Computed values

Task: estimate the r2SCAN+rVV10 result for hydroxylated monoclinic ZrO2(-111) with a bridging OH coverage of 4.5 per nm², in which 4.5 OH per nm² have been replaced by F (surface area of 1.33 nm² per cell) (remark: from a provisional projection).
Answer: mean F-Zr ICOHP (added F bonded to 2 Zr) -3.54 eV and mean F-Zr bond order ICOBI (added F bonded to 2 Zr) 0.39